purple plague (AuAl2) (Fm-3m) by r2SCAN => E_f -0.49 eV/atom; vs experimental value: formation enthalpy -30.2 kcal/mol (298 K)
WMoS2Se2 (P3m1, #156) by PBEsol (remark: doubtful: it includes the strain energy of another functional's geometry) => E_f -0.86 eV/atom
ordered Ta0.5Nb0.5P (Imm2, #44) by r2SCAN => E_f -1.07 eV/atom
Au2Cu2InSn (I4mm, #107) by MACE-MPA-0 (machine-learned potential) => E_f -0.10 eV/atom
rock-salt GeSe (Fm-3m, #225) by rVV10 => E_f -0.26 eV/atom; vs experimental value: GeSe (Pnma): formation enthalpy -50.3 kJ/mol (298.15 K, fluorine combustion calorimetry)
Sn3GeS4Se4 (P-3m1, #164) by PET-OMAD-S+D3(BJ) (machine-learned potential) => E_f -0.40 eV/atom
Sc4AlInN6 (Pm, #6) by LDA (remark: doubtful: it includes the strain energy of another functional's geometry) => E_f -1.98 eV/atom
ordered Sn0.5Ge0.5N (Ima2, #46) by PET-OMAD-S (machine-learned potential) => E_f -0.03 eV/atom
TiMo3S8 (P-6m2, #187) by PBE (remark: doubtful: it includes the strain energy of another functional's geometry) => E_f -0.94 eV/atom
Al2NP (R3m, #160) by MACE-MPA-0+D3(BJ) (machine-learned potential) => E_f -0.79 eV/atom
ordered Hg0.5Zn0.5Se (P3m1, #156) by PBEsol => E_f -0.39 eV/atom
Mg2SnSiO6 (R3, #146) by PBEsol => E_f -2.45 eV/atom
SrNi2Sb2 (P-4m2) by MACE-MPA-0 (machine-learned potential) => E_f -0.13 eV/atom
Tl2InScF6 (Fm-3m, #225) by LDA (remark: doubtful: it includes the strain energy of another functional's geometry) => E_f -2.68 eV/atom
AuVMoC2 (Pnnm, #58) by PBE => E_f 0.42 eV/atom
W2CAl (R-3m, #166) by r2SCAN => E_f 0.04 eV/atom
Cu3Bi2PS6 (P-3m1, #164) by MACE-MPA-0 (machine-learned potential) => E_f -0.05 eV/atom
Na14MnCoO9 (P3) by PBE+U => E_f -1.51 eV/atom
CSi2O6 (C222, #21) by r2SCAN (remark: doubtful: it includes the strain energy of another functional's geometry) => E_f -2.17 eV/atom
ZnGeN2 (P2_1/c, #14) by MACE-MPA-0 (machine-learned potential) => E_f -0.19 eV/atom
Ba2ZrTiO6 (Pmm2, #25) by r2SCAN (remark: doubtful: it includes the strain energy of another functional's geometry) => E_f -3.50 eV/atom
CdCl2 (Fm-3m, #225) by LDA => E_f -1.31 eV/atom; vs experimental value: CdCl2 (R-3m): formation enthalpy -92.149 kcal/mol (298 K)
ordered Hf0.25Zr0.75Si (Pmmm, #47) by PBE => E_f -0.55 eV/atom
Sn2SiC2 (R3m) by LDA => E_f 1.09 eV/atom